Q: What does TASK give for Si-site P complexed with H in the vicinity of the Si(001)–HfO2 interface (depth 8.5 Å in the Si, upper (001) face against HfO2, interface 1) (remark: one site in one model; the passivant doesn't stay bonded at the defect; the same calculation in HSE06 missed its lab check)?
A: The transition level above valence band of Si (+2/0) is 0.02 eV.

Q: What does TASK give for a Si monovacancy near the SiO2/Si(001) interface (model 2) (at a depth of 2.7 Å in the Si from interface 1) (remark: one site in one model; includes a wider rearrangement of the stack; the same calculation in HSE06 missed its lab check)?
A: The transition level above valence band of Si (0/-1) is 0.45 eV.

Q: What does HISS give for an O vacancy near an interface of the Al-doped HfO2/SiO2 bilayer on Si(001) (0.5 Å into the amorphous SiO2 from interface 2, the first interface of SiO2 with HfO2) (remark: one site in one model; one charge is only metastable; includes a wider rearrangement of the stack; the same calculation in HSE06 missed its lab check)?
A: The transition level above valence band of Si (+2/0) is -0.20 eV and the transition level above valence band of Si (+1/0) is -1.24 eV.

Task: estimate the TASK result for V_Si near the Si4O5N2/Si(001) interface (3.4 Å into the Si from interface 1, at a site bonded to 4 Si) (remark: one site in one model; a nearby site is lower; a lower state of another sort isn't counted; a broken-symmetry spin state; the same calculation in HSE06 missed its lab check).
Answer: transition level above valence band of Si (0/-1) 0.54 eV